{"compound": "Se2 Sn1 Ta1", "space_group": "#194", "method": "WC", "remark": "doubtful", "density of states within about 0.4 eV of the Fermi energy [states/eV per atom]": 0.395}
{"compound": "Ag6 Au2 Mn1", "space_group": "#12", "method": "GGA-PBEsol", "density of states within about 0.2 eV of the Fermi energy [states/eV per atom]": 0.344, "spin polarization near EF [%]": -20.06, "shear modulus (VRH average) [GPa]": 35.56, "Hill-averaged Young's modulus [GPa]": 97.70, "largest local magnetic moment (spin contribution) [μ_B]": 4.075, "polycrystalline Poisson's ratio ν (Hill average)": 0.374}
{"compound": "Al5 W2 (100) surface", "space_group": "#127", "system": "13.7 Å film", "method": "vdW-DF-cx", "remark": "doubtful", "density of states within about 0.2 eV of the Fermi energy [states/eV per atom]": 0.538}
{"compound": "As3 Ge1 Rh6 Sr1", "space_group": "#187", "system": "neutral V(As), 33-atom cell, from the pure elements", "method": "PET-MAD-S 1.6 (machine-learned potential)", "E_f [eV]": 3.02}
{"compound": "clinohedrite (CaH2ZnSiO5)", "method": "r²SCAN", "a-axis lattice constant [Å]": 5.112, "unit cell dimension b [Å]": 15.86, "length of lattice vector c [Å]": 5.413}
{"compound": "Ru1 Zn2 Zr3", "space_group": "#123", "method": "r²SCAN", "bulk modulus K [GPa]": 135}
{"compound": "Au1 In4 Ni2", "system": "(10-11)-cut slab, about 7 Å thick (on the ordered crystal's own axes), with Sn for the outermost In", "method": "r²SCAN", "WF [eV]": 4.28}
{"compound": "Ga1 In1 Te2", "system": "Ni(In) in a sheet, 1 in 9", "method": "vdW-DF-cx", "remark": "doubtful: it includes the strain energy of another functional's geometry", "energy of substitution [eV]": 2.03}